Y<sub>3</sub>Si<sub>6</sub>N<sub>11</sub> (P4bm, #100) by HSE06 -> calculated E<sub>g</sub>^dir 4.34 eV, calculated E<sub>gap</sub> with SO coupling 4.29 eV
ThIrPt<sub>2</sub>B (P4mm, #99) by r²SCAN -> crystal elongation from the Wulff construction 1, flatness of the Wulff construction 1.06, percentage of total facet area from the dominant form in the equilibrium morphology 62 %, surface energy weighted by Wulff facet area fractions 1.58 J/m2, 5 nm particle formation energy -0.735 eV per atom, Wulff crystal sphericity 0.92